Computed values

When the Fe_Ga–V_N pair in wurtzite GaN (#186) (charge 0, spin 2, about Cs symmetry, nucleus: Ga with 4 N at 1.91 to 1.96 Å, 3.21 Å from the atom with the most spin, mean of 2 alike) is calculated with HSE06, the e²qQ/h for ⁶⁹Ga is -9.49 MHz, the EFG asymmetry parameter η is 0.65, the N↑ − N↓ in the atom's Voronoi cell is 0.006 electrons, the s-projected spin magnetization within the atom's PAW sphere is 0.001 electrons, the net p-electron spin within the atom's projector augmented-wave sphere is 0.002 electrons and the d-projected spin magnetization within the atom's PAW sphere is 0.002 electrons.
When the Al_Ga–F_i pair in ZnGaInO4 (#10) (Ga and Zn ordered in rows, charge 0, spin 1/2, about C1 symmetry, nucleus: Ga with 4 O at 1.83 to 1.87 Å, 1.83 Å from the atom with the most spin) is calculated with r2SCAN on HSE06 geometries, the e²qQ/h for ⁶⁹Ga is -15.2 MHz and the N↑ − N↓ in the atom's Voronoi cell is -0.009 electrons.
When Zn_Ga in beta-Ga2O3 (#12) (charge 0, spin 1/2, on the Ga site with 4 O at a mean 1.84 Å, about Cs symmetry, nucleus: Ga with 6 O at 1.94 to 2.09 Å, 3.71 Å from the atom with the most spin) is calculated with r2SCAN on HSE06 geometries, the e²qQ/h for ⁶⁹Ga is 13.0 MHz and the N↑ − N↓ in the atom's Voronoi cell is 0.000 electrons.